Simulation summary

Crystal	Space group	System	Method	Remark	Result
PS3Sn	-	point defect Tl_Sn in a sheet, 16.7% Tl doping	HSE06	doubtful: the k-mesh, or the interpolation on it, may be too coarse	E_vac − E_VBM 6.0 eV
monoclinic Al4AsGaP4	#8	(010)-oriented surface, 7.8 Å thick film	LAK	-	EA 4.1 eV
hexagonal NiZn3Zr2	#194	-	PET-OMat-S (machine-learned potential)	-	K_0 112 GPa
In3Al2Sb5	R3m	(11-20) surface, 9.0 Å film	TPSS	-	EA 3.9 eV
Sr6PtNi	P-31c	Ir substituting for Pt, 1 in 4	r2SCAN	-	average DOS within approximately ±0.4 eV of the Fermi level 0.625 states/eV per atom
monoclinic Ga2O7V2	#12	(010)-oriented surface, 8.5 Å thick film	PET-OMat-S (machine-learned potential)	-	surface energy γ 0.7 J m⁻²
Cd2SnSe4	I-42m	Al substituting for Cd, 1 in 10	HSE06	-	calculated maximum bandgap in the neighbourhood of the Fermi energy 1.792 eV; calculated E_gap (HOMO-LUMO) 0.000 eV
tetragonal MnPd3Zn4	#123	-	BEEF-vdW	-	calculated VBM–CBM gap 0.0 eV
V3Co7	C2/m	(100) surface, 12.4 Å film	LDA	doubtful: it includes the strain energy of another functional's geometry	surface energy γ 3.6 J m⁻²
Ga6PAs5	P31m	neutral Ga vacancy (site 3 of 3), 36-atom cell, from the pure elements	LDA	doubtful: it includes the strain energy of another functional's geometry	E_form 3.2 eV
PbFe2HfO6	Pmn21	-	PBEsol	not the ground state	average DOS within approximately ±0.4 eV of the Fermi level 0.600 states/eV per atom; degree of spin polarisation around E_F -53.73 %; maximum spin magnetic moment on a single atom 2.820 μ_B
tetragonal In2ZnZr3	#123	-	HSE06	-	calculated VBM–CBM gap 0.0 eV
tetragonal FeMnP2Zr	#119	point defect Sc_Zr, substituted fraction x = 1/5	TM	doubtful: it includes the strain energy of another functional's geometry	substitutional energy 0.0 eV
trigonal Cd3STe2	#156	-	PBEsol	-	calculated E_gap (HOMO-LUMO) 0.117 eV
monoclinic Co3Ni6Pd	#11	-	MACE-MPA-0 (machine-learned potential)	without LO-TO splitting	highest Γ-point phonon frequency 261 cm^-1
stannite-type Cu2GeTe4Zn	-	vanadium at the Zn position, substituted fraction x = 1/5	r2SCAN	-	lattice parameter a 6.039 Å; c 12.01 Å; doped-site bond distance d_avg, averaged over the 4 nearest neighbours 2.671 Å; relative change in volume per atom 0.457 %
cubic Cu4SbSn	#216	-	BEEF-vdW	-	average DOS within approximately ±0.4 eV of the Fermi level 0.330 states/eV per atom
hexagonal Rh3Ru4	#176	-	HSE06	-	calculated VBM–CBM gap 0.0 eV
monoclinic Ag2Ba2CaS4	#12	(010)-oriented surface, 6.1 Å thick film	vdW-DF-C09	doubtful: the gap is so narrow that the bands may be crossed or inverted	calculated E_g (direct) 0.050 eV
orthorhombic Ag3Al6Au5	#38	-	PBEsol	-	crystal density 10.77 g/cm³; ⟨d_NN⟩ 2.649 Å; lattice parameter a 4.861 Å; lattice constant b 4.860 Å; c 19.19 Å; average distance from Au to its 10 nearest neighbors 2.791 Å
tetragonal AgTi2	#139	point defect Sn_Ti, substituted fraction x = 1/18	r2SCAN	-	lattice parameter a 2.936 Å; c 11.99 Å; doped-site bond distance d_avg, averaged over the 12 nearest neighbours 2.917 Å; relative change in volume per atom 0.844 %
monoclinic Pb6Se5Te	#12	(010)-oriented surface, 19.6 Å thick film	r2SCAN	-	surface energy γ 0.4 J m⁻²
rhombohedral La2SbSe	#166	(11-20)-oriented surface, 6.6 Å thick film	HSEsol	doubtful: it includes the strain energy of another functional's geometry	surface energy γ 1.0 J m⁻²
orthorhombic AlCo3Ti2	#65	-	r2SCAN	-	ΔH_f -0.5 eV/atom